rev-vdW-DF2//r2SCAN+rVV10 predicts that the etch step (*Si)3Si• + NF3(g) → (*Si)3SiF + NF2(g) (the dangling bond taking F from NF3) on Si(111) whose top-layer Si atoms each carry one F (cell area 1.15 nm²) (remark: r2SCAN+rVV10 missed its lab check on barriers; semilocal DFT tends to lower or remove radicals' barriers) has an activation energy from the adsorbed state of 0.03 eV, an energy of the transition state relative to the isolated reactants of -0.12 eV, a reverse barrier from the adsorbed products of 2.92 eV and a maximum energy climb along the path through desorption, from any state to a later one of 0.09 eV.

ωB97M-V//r2SCAN+rVV10 predicts that the ligand transfer O* + NbF5 → O-NbF4* + F*, which hands F to a top Si atom (originally bonded to 4 O) on amorphous SiO2 with a free OH coverage of 1.4 per nm² (cell area 1.45 nm²) (remark: not checked against measurements; a lower path may exist; one patch of a glass that a learned potential made; the site is in a strained three-membered ring; the surface is metastable, as it has a lower form) has an activation energy from the adsorbed state of 1.24 eV, an energy of the transition state relative to the isolated reactants of 0.02 eV, an activation barrier in the reverse direction of 1.60 eV and an overall barrier height, max(Ej − Ei) for state j after state i of 1.24 eV.